Computed values

α-quartz SiO2(10-10) with 7.6 vicinal SiOH/nm², band of the antisymmetric Si-C stretch of CH3 bonded to Si (mixed with the rock of CH3 bonded to Si; one mode per cell) at the reacting site after the step O-H* + SiMe3(NMe2) → O-SiMe3* + HNMe2, 1.3 nm² supercell by r2SCAN+rVV10 (remark: not checked against measurements; the product may have lower forms; less sure, as it couples to atoms that were held) -> per-cell infrared absorption intensity for light polarized normal to the surface 0.0 km/mol
Mo(PhMe)2 adsorbed on Mo(110) precovered with 9.1 O per nm², 1.75 nm² cell by optB88-vdW//rev-vdW-DF2 (remark: the same calculation in rev-vdW-DF2 missed its lab check on clean surfaces; includes a transfer of charge that depends on the cell, and is probably overstated) -> adsorption energy (negative values indicate binding) -1.90 eV
a-SiBCN (8 at.% H, Si28B24N54C8H10 supercell), one Xe atom, at one cell's bottleneck, in a ring of 8 Si, 3 B and 11 N atoms, centred 1.71 Å from the nearest atom of the undisturbed glass, closest contact Xe to H 2.51 Å, at the transition state by r2SCAN+rVV10 (remark: the glass is a bond-switching model) -> net charge on the Xe atom by Bader partitioning 0.04 e, largest atomic displacement u_max (glass atoms only) 1.24 angstrom, glass deformation energy E_def 1.43 eV
clean Ir(111), reaction RuCp2 → C10H9Ru* + H* (dissociative adsorption), surface cell area 1.02 nm² by r2SCAN+rVV10 (remark: this method missed its lab check on barriers; a barrierless path may exist; the saddle may be that of another motion) -> activation barrier relative to the adsorbed state 0.20 eV, apparent activation energy (TS relative to the separated reactants) -0.76 eV, reverse barrier 0.75 eV, overall reaction barrier, maximum energy rise from any state to a subsequent state 0.20 eV
hafnium oxide HfO2, lattice O atom given an initial recoil energy, monoclinic (baddeleyite), β = 99° with a < b < c, 3-coordinated by Hf, N = 192, T = 0 K, recoil direction d = [0.56 1 0.7], 55° from the direction to a bonded neighbour, 0.8 Å miss distance from the O atom 2.7 Å ahead by r2SCAN molecular dynamics -> maximum displacement of the primary knock-on atom after a recoil of 32.6 eV 3.97 angstrom, maximum displacement of the primary knock-on atom after a recoil of 35.7 eV 6.95 angstrom
clean monoclinic ZrO2(-111) surface, ligand transfer O* + PCl3 → O-PCl2* + Cl*, which hands Cl to a top Zr atom (originally bonded to 6 O), surface unit cell of 1.33 nm² by rev-vdW-DF2//r2SCAN+rVV10 (remark: not checked against measurements) -> reactant adsorption energy before reaction (negative means binding) -0.86 eV
amorphous indium gallium zinc oxide with an atomic ratio of In:Ga:Zn = 2:1:1, Zn atom (bonded to 4 O; 3.89 Å from the defect) at an O vacancy (charge +2; the missing O was bonded to 1 In, 2 Ga and 1 Zn; nearest metals Ga at 2.1 Å, Ga at 2.3 Å, In at 2.7 Å, Ga at 3.0 Å and Zn at 3.0 Å) by HSE06 on r2SCAN geometries (remark: such values missed their lab check; a learned potential made the glass; includes a lasting rearrangement of the glass) -> C_Q(⁶⁷Zn) 21.3 MHz
aqueous [Y(C3H3O4)(H2O)7]²⁺, square antiprismatic, singlet, ligand bound by 1 carboxyl O, protonated at carboxyl O; ligand, in any protonation state: malonate by ωB97M-V/SMD//B3LYP-D4 with no outer waters -> Y–O(carboxy) WBI 0.41, min. Y–O(aqua) Wiberg bond order (WBO) 0.30, maximum Y–OH₂ Wiberg bond index 0.33
4H-SiC in P63mc, Cd on Si's site, 4H polytype, charge +1, spin 3/2, on the hexagonal site of Si, about C3v symmetry, nucleus: Si with 4 C at 1.86 to 1.89 Å, 1.86 Å from the atom with the most spin, mean of 6 alike by HSE06 -> atomic spin population (Voronoi partitioning) 0.007 electrons, s contribution to the site's PAW-sphere spin magnetisation -0.003 electrons, atomic p spin population ρ_p (PAW sphere) -0.004 electrons, d-projected spin magnetization within the atom's PAW sphere 0.010 electrons
decomposition of *HCOOH to *HCO and *OH on CO-modified Ru(10-15) (CO coverage 8.9 nm⁻²), 1.35 nm² surface supercell by RPBE//rev-vdW-DF2 (remark: the layer rearranges into a higher form than its reference, and a lower one may exist; the barrier may be too high, as the path starts above the reactants' lowest state; the search may have missed a lower arrangement of the layer; the reactant is unbound in this method, so this means little) -> E_a from the adsorbed reactant 1.47 eV
Si(100)-(2×1), with one F on each dimer atom, O atom (in O2Ru; bonded to Ru, and to Si of the surface) of reacted RuO4 (split into O2Ru (on Si) and 2 × O (on Si)), coverage 0.85 per nm² by HSE06 ΔSCF on r2SCAN+rVV10 geometries (remark: its lab check passed, but had no case like this; other products may be lower; less sure, as electrons probably drifted into a level that the hole pulls down) -> binding energy E_b of the oxygen 1s level with respect to the vacuum level of the surface without adsorbates (calibrated to one measured line) 537.11 eV
α-Al2O3 in R-3c, #167, C at the Al position adjacent to a missing O atom, μ_tot(q = +2) = 1 μB, μ_tot(q = +1) = 0 μB by DD-r2SCAN (remark: one charge is never the lowest (negative U); a lower electronic state was found; one vibration describes it poorly; such barriers missed their lab check, and real ones can be far lower) -> Marcus barrier for electron capture in charge state +2 0.84 eV, classical barrier to hole trapping by the defect in charge state +1, from configuration-coordinate curves 0.38 eV, non-radiative hole-capture barrier by Marcus theory, starting from charge state +1 0.04 eV
amorphous Ga-Zn-O with Ga:Zn = 1:5, O atom (bonded to 4 Zn; 3.15 Å from the defect) at an O vacancy holding one H (charge -1; as H on metal; the missing O was bonded to 4 Zn; nearest metals Zn at 1.6 Å, Zn at 1.8 Å, Zn at 2.1 Å, Zn at 2.3 Å and Zn at 3.1 Å) by LAK on r2SCAN geometries (remark: such values missed their lab check; a learned potential made the glass; it may ionize in a larger cell; metals trap two of the electrons, and in HSE06 such forms are almost never as stable as charge +1) -> ¹⁷O quadrupole coupling constant (C_Q) -2.44 MHz
dissociation of adsorbed SiH3CH3 into adsorbed SiH2CH3 and adsorbed H on the Si-terminated (011) surface of PtSi (b < a < c setting) precovered with 15.8 Si per nm², 1.58 nm² surface supercell by harmonic transition-state theory on RPBE//rev-vdW-DF2 (remark: the surface itself rearranges; the layer rearranges into a lower form than its reference; an adsorbed state may be short-lived; the search may have missed a lower arrangement of the layer) -> log10 k_b (s⁻¹ per site, unit coverages) at 300 °C -3.7
NiCl2(10-14), ligand transfer Cl* + SiI(CH3)3 → I* + SiCl(CH3)3, which hands I to a top Ni atom (originally bonded to 5 Cl), 1.44 nm² cell by transition-state theory on HSE06-D3(BJ)//r2SCAN+rVV10 (remark: r2SCAN+rVV10 missed its lab check on barriers) -> base-10 logarithm of the forward rate constant in s⁻¹ at 150 °C, with the adsorbed state as the initial state -0.7, base-10 logarithm of the forward rate constant in s⁻¹ at 250 °C, with the adsorbed state as the initial state 1.8, base-10 logarithm of the forward rate constant in s⁻¹ at 350 °C, with the adsorbed state as the initial state 3.5
WZ ZnO(0001) between N-terminated MoN(0001) plates with no voltage across them, 8 cation layers thick, NiAs-type MoN strained to match the film, abrupt interfaces, single domain by LDA on r2SCAN+rVV10 geometries (remark: the same calculation in r2SCAN+rVV10 missed its lab check; an electrode reconstructed; carriers spilled into the film in r2SCAN+rVV10, so barriers and fields reflect a pinned band edge, not the interface; includes any change in the interface's bonding) -> n-type SBH difference between polarization states (away from minus toward the electrode) 0.52 eV
sublimation 1/2 Ga2(C7H10F6NO2)2(Me)4(s) → GaC9F6H16NO2(g) (C7H10F6NO2 has SMILES COCCNCC([O-])(C(F)(F)F)C(F)(F)F), molecular solid, P21/c, 2 f.u. per primitive cell, assumed isostructural with the indium analogue by r2SCAN+rVV10//rev-vdW-DF2 (remark: the same calculation in rev-vdW-DF2 missed its lab check on differences between like compounds; the molecule's bonds changed as the crystal relaxed, so its structure may be wrong; the molecule's bonding changes as it leaves the crystal) -> Δ_subH at 298 K 118.0 kJ/mol
Ga on Al's site near the interface of amorphous Al2O3 on amorphous In3GaZn2O8, 2.3 Å into the amorphous Al2O3 from interface 2, at a site bonded to 4 O by HSE06 (remark: one site in one model) -> net spin polarization N↑ − N↓ in charge state 0 0.00 μB, minimum bond length at the Ga atom (Ga–O bond), charge state 0 1.792 angstrom, Q(Ga) from IAO analysis, charge state 0 1.13 e
amorphous In-Zn-O with In:Zn = 1:2, 13 O atoms (those within 4 Å of the defect) at an O vacancy (charge +2; the missing O was bonded to 2 In and 2 Zn; nearest metals Zn at 2.2 Å, In at 2.5 Å, In at 2.6 Å, Zn at 2.7 Å and Zn at 3.1 Å) by r2SCAN (remark: not checked against measurements; a learned potential made the glass; without the cell's charged background, about 0.2 eV higher per unit of positive charge) -> average initial-state O 1s core-level binding energy shift relative to the same atoms in the defect-free structure 0.34 eV
monoclinic Ga2O3, Fe at the Ga position adjacent to Zn at the Ga position, charge +1, spin 3/2, on the Ga site with 4 O at a mean 1.84 Å and the Ga site with 6 O at a mean 2.00 Å, about C1 symmetry, nucleus: Zn with 4 O at 1.88 to 2.07 Å, part of the defect, 3.43 Å from the atom with the most spin by PBEsol on HSE06 geometries (remark: the ground state is unsure; the isotropic part lacks core polarization) -> isotropic part of the zinc-67 hyperfine coupling -1.58 MHz, axial component (A∥ − A_iso)/2 of the ⁶⁷Zn hyperfine tensor 0.98 MHz
N2 on Si-terminated tetragonal WSi2(112) with 14.5 preadsorbed Si atoms/nm², 1.24 nm² surface supercell by rev-vdW-DF2 (remark: the surface itself rearranges; the layer rearranges into a lower form than its reference; an adsorbed state may be short-lived; the search may have missed a lower arrangement of the layer) -> Bader charge on the adsorbate (net) -0.03 e, adsorption-induced work function change 0.04 eV, highest harmonic wavenumber of the adsorbate 2336 1/cm
P21/c monoclinic phase of HfO2 with Mg dopants on 3.12% of cation sites and Nb co-dopants on 6.25%, fully relaxed Hf29Nb2MgO64 supercell, one special quasi-random structure by PBEsol -> one third of the trace of the static dielectric tensor at fixed strain 19.2, smallest principal component of the clamped static dielectric tensor 15.6, intermediate principal clamped static permittivity ε^S 20.0, largest principal static dielectric constant at fixed strain 22.1
initially clean Rh(100) after adsorption of 7.0 F atoms per nm², surface unit cell of 1.15 nm² by RPBE//r2SCAN+rVV10 (remark: r2SCAN+rVV10 missed its lab check on level shifts) -> work function Φ 6.16 eV, Δφ vs. the unmodified surface 1.24 eV
first saddle point for aqueous F⁻ etching of the Si-N bond of SiF3-N(SiH3)2, modelling silicon nitride, no further explicit waters, etchant at 1 mol/L, associative path; at this point: Si-F forms by ωB97M-V/SMD//B3LYP-D4 -> Wiberg bond index (WBI) for the Si-N bond to the departing group 0.80, IAO charge on the central Si atom 2.06 e, q_IAO(leaving N) -1.36 e, WBI of the forming Si–F bond 0.07
amorphous indium gallium zinc oxide with an atomic ratio of In:Ga:Zn = 1:3:2, O atom (bonded to 2 Ga and 1 Zn; 3.27 Å from the defect) at an O vacancy holding one H (charge +1; as H on metal; the missing O was bonded to 2 Ga and 1 Zn; nearest metals Ga at 1.8 Å, Zn at 2.0 Å, Ga at 2.8 Å, Zn at 3.3 Å and Ga at 3.5 Å) by r2SCAN (remark: not checked against measurements; a learned potential made the glass; includes a lasting rearrangement of the glass; without the cell's charged background, about 0.2 eV higher per unit of positive charge; with the core hole its sign may differ) -> initial-state chemical shift of the O 1s binding energy from its mean in the defect-free film -0.03 eV, initial-state ΔBE(O 1s) vs. the same atom without the defect -0.01 eV
magnesium oxide MgO, Nb at the Mg position, μ_tot(q = +3) = 0 μB, μ_tot(q = +2) = 1 μB by r2SCAN (remark: such values missed their lab check) -> emission linewidth at 0 K for electron capture by the +3 charge state 0.71 eV
a free-standing (001) film of 6 cation layers cut from monoclinic (P21/c) ZrO2, 2×1 cell, bare, doped with 1 Ba for Zr and 1 O vacancy per 54 Å² cell, dopants in the middle layers by r2SCAN+rVV10 (remark: not checked against measurements; the doped film is only metastable) -> ⟨ECoN⟩ of Ba 6.9, average Ba bond length 2.580 angstrom, average Bader charge on the barium atoms 1.55 e, d_min(Ba–V_O) 2.35 angstrom, average change in host bond vectors far from the dopant sites 0.11 angstrom
rutile SnO2, Ga at the Sn position adjacent to H at an interstitial site, charge +1, spin 1/2, about C1 symmetry, nucleus: Sn with 6 O at 2.02 to 2.18 Å, 2.18 Å from the atom with the most spin by HSE06 -> atomic spin population (Voronoi partitioning) -0.006 electrons, s contribution to the site's PAW-sphere spin magnetisation -0.003 electrons, atomic p spin population ρ_p (PAW sphere) -0.006 electrons, d-projected spin magnetization within the atom's PAW sphere -0.003 electrons, f-projected spin magnetization within the atom's PAW sphere 0.001 electrons
H-terminated Ge(110), reaction GaCl3(g) + H* → GaCl2* + HCl(g) (exchange with a surface group; the two bonds swap partners) at a surface Ge atom, surface cell area 1.36 nm² by ωB97M-V//r2SCAN+rVV10 with a CCSD(T) cluster correction (remark: not checked against measurements) -> reactant adsorption energy (negative if bound) -0.63 eV, energy change on going from the separated reactants to the separated products 0.03 eV, reaction energy from separated reactants to adsorbed products, before desorption -0.15 eV, energy required to desorb the gaseous product 0.18 eV
Cu adatom on a freestanding 1T-phase PtSe2 monolayer by dielectric-dependent range-separated hybrid r2SCAN (remark: at one charge the adatom has sunk in, nearly as a split interstitial; such values missed their lab check) -> acceptor ionization energy (-/0) 1.84 eV, (-/0) defect level below the bottom of the conduction band 0.64 eV, CTL (0/-1) w.r.t. vacuum -4.60 eV
hydroxylated wurtzite ZnO(0001) surface with 5.6 OH per nm² in bridge sites, C atom (in C7H19N2Sn; bonded to 3 H and N; one of 4 alike) of the adsorbed product of the step O-H* + Sn(iPr)(NMe2)3 → O-Sn(iPr)(NMe2)2* + HNMe2, adsorbed at an areal density of 0.92/nm² by r2SCAN ΔSCF on r2SCAN+rVV10 geometries (remark: not checked against measurements; the slab has an unscreened polarization field; the product may have lower forms) -> core-level C 1s binding-energy shift (relative to C bonded to 3 H and N in gaseous Sn(iPr)(NMe2)3) -1.92 eV, initial-state part of the C 1s shift (relative to C bonded to 3 H and N in gaseous Sn(iPr)(NMe2)3) -0.65 eV, final-state (screening) part of the C 1s shift (relative to C bonded to 3 H and N in gaseous Sn(iPr)(NMe2)3) -1.27 eV
hafnium zirconium oxide HfZrO4 in Pc, #7, C at the O position adjacent to Si at the Hf position, polar orthorhombic phase, Hf and Zr in alternate (001) planes, charge +2, at a 4-fold site of O, C1 symmetry, local vibrational mode: the 3rd highest of 3, shared by the defect's Si and C by PBEsol at r2SCAN's lattice (remark: its lab check passed, but had no case like this; may lie within the host's longitudinal optical band) -> mode frequency (harmonic) 823 1/cm